| compound | system | functional | remark | combined adsorption energy E_ads of both molecules in the pre-reaction complex (negative if favourable) [eV] |
|---|---|---|---|---|
| amorphous Si3N4 functionalized with NH2 (4.3/nm²) and NH (4.3/nm²) | etch step (*N)SiF3 + HF(g) + H2O(g) → *NH + H2O(g) + SiF4(g) (HF breaking the last Si-N back bond, with H2O as the proton's relay; once the site has reacted with 2 HF; the site also has a dative bond to *NH2), at the Si that starts bonded to F at 1.61, F at 1.61, F at 1.63, N at 1.72 and N at 2.15 Å, whose 1.72 Å bond breaks, 1.16 nm² cell | HSE06-D3(BJ)//r²SCAN+rVV10 with a CCSD(T) cluster correction | not checked against measurements; one patch of a glass that a learned potential made; one site of one small amorphous model; the surface is metastable, as it has a lower form | -1.22 |
| α-cristobalite SiO2(101) at a single-silanol coverage of 4.9 groups/nm² | etch step (*O)3SiF + HCl(g) + NH3(g) → (*O)2SiClF + *OH + NH3(g) (HCl breaking the Si-O back bond, with NH3 as the proton's relay), 1.63 nm² cell | HSE06-D3(BJ)//r²SCAN+rVV10 | not checked against measurements; a proton is already shared or passed in the adsorbed state | -1.98 |